crystal & case & theory & remark & result \\
\hline
tetragonal (P42/nmc) ZrO2 with Gd on 6.25% of the cation sites and F on 3.12% of the anion sites & stress-free, one quasi-random Zr30Gd2O62F2 cell & DFT-PBEsol & the same calculation in r2SCAN+rVV10 missed its lab check & energy relative to the polar orthorhombic Pca2_1 phase 22.7 meV per formula unit \\
clean Cu(111) & reaction Hf(NEtMe)4 → Hf(NEtMe)3* + NEtMe* (Hf(NEtMe)4 = tetrakis(ethylmethylamido)hafnium) at a full inhibitor layer of ethanol (bound by EtOH → C2H5O* + ½ H2; 4.7 per nm²), lateral cell area: 1.48 nm² & rev-vdW-DF2//r2SCAN+rVV10 & not checked against measurements; a product has no bond to the surface, and might desorb; includes a rearrangement of the surface; the inhibitors move aside, over an unknown barrier & ΔE_rxn (separated reactants → adsorbed products) -0.74 eV \\
Si(001) 2×1 surface without co-adsorbates & reaction SiH2* → SiH* + H* (decomposition of an adsorbed fragment; the group's H moves to a surface Si atom that is two bonds from its site) bridging the two atoms of one dimer (Si and Ge), 2.36 nm² slab cell & RPBE//r2SCAN+rVV10 & r2SCAN+rVV10 missed its lab check on barriers; the path was followed in a higher electronic state & activation energy 0.96 eV; reverse activation barrier E_a(rev) 0.83 eV \\
O + P system (two neutral atoms in free space) & minimum-energy electronic state among those found & scalar-relativistic r2SCAN & - & ε_HOMO(R = 0.8 Å) -3.51 eV; ε_HOMO(R = 0.9 Å) -3.35 eV; ε_HOMO(R = 1 Å) -3.44 eV; ε_HOMO(R = 1.1 Å) -3.66 eV; ε_HOMO(R = 1.2 Å) -3.96 eV; ε_HOMO(R = 1.3 Å) -4.30 eV \\
Ag grown pseudomorphically on Rh(111) & - & r2SCAN+rVV10 & - & biaxial misfit strain relative to the film's own fcc (111) plane (tensile positive) -7.1 % \\
the reaction Ru(acac)3* + O* → Ru(CH3C(O)CHC(CH2)O)(acac)2* + OH* on Ru(0001) precovered with 5.0 O per nm² & 1.59 nm² cell, acac: acetylacetonate & harmonic transition-state theory on r2SCAN+rVV10//rev-vdW-DF2 & the same calculation in rev-vdW-DF2 missed its lab check on clean surfaces' barriers; may be too fast, as any rise to the separated fragments isn't counted & log10 k_fwd (s⁻¹ per site, unit coverages) at 200 °C -1.0; log10 k_fwd (s⁻¹ per site, unit coverages) at 300 °C 1.4; log10 k_fwd (s⁻¹ per site, unit coverages) at 400 °C 3.1 \\
P in place of one Si atom in the top plane of the Si-terminated NbSi2(10-12) surface & - & rev-vdW-DF2 & - & height of P relative to the top atomic plane of the clean surface -0.06 Å; distance of P from the ideal lattice position 0.07 Å; minimum P–Si interatomic distance 2.46 Å; minimum P–Nb interatomic distance 2.59 Å; QTAIM charge of P -0.91 e; largest atomic displacement in the host lattice 0.06 Å \\
adsorbed CF4 on hydroxylated hexagonal-phase La2O3(0001) with a hydroxyl density of 10.0 OH nm⁻² & adsorbed as the whole molecule, 0.83 per square nanometre & r2SCAN+rVV10 & one of several forms of this termination; the surface is metastable, as it has a lower form & closest bonding distance of adsorbate F to surface La 3.29 Å; maximum change in C–F bond length upon adsorption 0.005 Å \\
wurtzite AlN with In on 33.3% of the cation sites & (0001) film at +2% biaxial strain, one quasi-random Al32In16N48 cell, lowest unconstrained path found for polarization reversal in 48 formula units & r2SCAN+rVV10 & - & V‡ per cation site 24.68 Å³; c/a ratio in the transition-state geometry 1.577; theoretical band gap (at the transition state) 2.01 eV \\
the reaction CHNC(CH3)NC* → CH3C(N)NC* + CH* on Ir(111) & - & harmonic transition-state theory on r2SCAN+rVV10//rev-vdW-DF2 & the same calculation in rev-vdW-DF2 missed its lab check on barriers & log10 k_f(200 °C) in s⁻¹ -2.4; log10 k_f(300 °C) in s⁻¹ 0.4; log10 k_f(400 °C) in s⁻¹ 2.4; 300 °C reverse rate constant per site at unit coverages, log10(k/s⁻¹) -0.4 \\
InAs & antimony at the arsenic position (Sb_As), with 1 × 10²⁰ cm⁻³ of charge-neutral defects & HSE06 (partly with r2SCAN force constants) + T-matrix and Boltzmann transport & the same calculation in r2SCAN missed its lab check & relative reduction in κ_ph (300 K) 18 %; Δ(1/κ) at 300 K 7.9 m K/kW \\
GaN & silicon at the nitrogen position (Si_N), M_tot = 1 μ_B at q = +4, M_tot = 0 μ_B at q = +3, metastable state at q = +4 & hybrid DFT (HSE06) & it has rearranged away from the named sites; one charge is never the lowest (negative U); the same atoms are lower as another defect; an unsure charge correction; such barriers missed their lab check, and real ones can be far lower & electron capture barrier from Marcus theory (initial charge state +4) 1.39 eV; classical hole capture barrier at charge +3 from the configuration coordinate diagram 0.00 eV; nonradiative hole capture barrier in the Marcus approximation, charge state +3 before capture 0.00 eV \\